First-principles data

At the r2SCAN+rVV10 level, a surface Ga atom (bonded to 3 As, and to N of the adsorbate; 0.6 Å below the adsorbate-free surface's top heavy atom) beside intact adsorbed N2H4 on clean In0.5Ga0.5As(110) (surface concentration Γ = 0.69 nm⁻²) (remark: the alloy is an ordered stand-in) shows a shortest Ga–As bond length of 2.46 angstrom, a distance from Ga to its farthest bonded As neighbor of 2.47 angstrom and a d(Ga–N_ads) of 2.10 angstrom.